In$_{5}$AlTe$_{6}$, ultrathin sheet by HSE06@PBE → computed band gap 2.2 eV
orthorhombic GeSnO$_{4}$ (010) surface [Cmmm], 6.6-Å-thick slab by HSE06@PBE → computed band gap 3.0 eV